Calculated properties

With RPBE, we obtain for Cu substituting for Pt in YPtBi [F-43m] (25% Cu) a computed gap between filled and empty levels of 0.000 eV.